Calculated properties

Formula  Symmetry  Method  Electron effective mass [m_e]
Cs7K5In2As6  Pm  PBE  0.19